revTPSS run on CoCu in P63/mmc, +0.5% biaxial strain in the (0001) plane finished: net magnetization = 0.80 Bohr magnetons per atom